DFT results

| Compound | Symmetry | Case | measured | Functional | Remark | Result |
|---|---|---|---|---|---|---|
| AgZn2InS4 | Pmn2_1 | - | Ag0.5In0.5ZnS2 (alloy): optical gap = 1.95 eV (solid solution of ZnS and AgInS2) | DFT (r2SCAN) | - | computed bandgap energy 1.60 eV |
| Pd6Ag2S | Fm-3m | temperature: 300 | - | hybrid DFT (HSE06) | without scattering by electrons; metallic, and in good metals electrons carry most of the heat; the lattice part leaves out scattering by electrons, so may be too high | largest principal value of the lattice thermal conductivity tensor at 300 K (HSE06, phonon BTE) 2.05 W/(m K); average isotopically pure lattice thermal conductivity at 300 K (BTE, HSE06) 2.07 W/(m K); a-axis lattice thermal conductivity at 300 K (BTE, HSE06) 2.05 W/(m K); lattice thermal conductivity along the b axis at 300 K from the Boltzmann transport equation with HSE06 2.05 W/(m K); phonon thermal conductivity along c at 300 K from Boltzmann transport calculations with the HSE06 hybrid functional 2.05 W/(m K) |
| K3Cu8Te2S4 | C2/m | - | - | r2SCAN+rVV10 | - | computed bandgap energy 0.00 eV |
| chalcopyrite CuGaS2 | - | temperature: 300 | - | PET-OMat, anharmonic (SCPH), on a structure that the potential relaxed and DFT didn't | - | σ^A (300 K, SCPH, MLIP, no zero-point motion) 0.26 |
| Ag3Sn2Si3P6 | I-43m | - | - | DFT (r2SCAN) | - | bulk modulus B 75 GPa |
| CaYO2(O2) | Cm | - | - | DFT (r2SCAN) | - | bulk modulus B 86 GPa |
| Zr3SnO8 | I-42m | - | - | hybrid DFT (HSE06) | with a line 83% as strong at 418 cm⁻¹ | frequency ω of the mode with the highest IR intensity at the HSE06 level 525 cm⁻¹ |
| spinel MgIn2O4 | Fd-3m | - | - | DFT (r2SCAN) | - | BTE-calculated LTC along the a axis at 300 K using r2SCAN 24.61 W/(m K); b-axis κ_l at T = 300 K obtained by solving the BTE with the r²SCAN functional 24.61 W/(m K); c-axis lattice thermal conductivity at 300 K from the Boltzmann transport equation with r2SCAN 24.61 W/(m K); thermal-conductivity-weighted median phonon mean free path at 300 K from r2SCAN BTE calculations 245.5 nm; average LTC at 300 K excluding isotope scattering, from r2SCAN Boltzmann transport calculations 24.70 W/(m K); four-phonon contribution to the total scattering rate of heat-carrying phonons at 300 K (BTE, r2SCAN) 5.0 % |
| L11 PtCu | - | - | - | r2SCAN+rVV10 | - | shear modulus μ 86 GPa; Young's modulus 229 GPa |
| Be2Ge2As3P | C2 | - | - | BSE on r2SCAN | - | X-ray linear dichroism (XLD) at the beryllium K edge 2.50 Mb; energy of the first Be K-edge peak below the conduction band minimum (BSE) -0.7 eV |
| Cr2Nb2O11 | R-3m | - | - | r2SCAN+U | - | magnetization M 0.00 μB per atom |
| K3SbSe3 | P2_13 | - | - | strained cells' stresses (r2SCAN+rVV10) | - | longitudinal elastic constant c_l (input to AMSET) 30 GPa |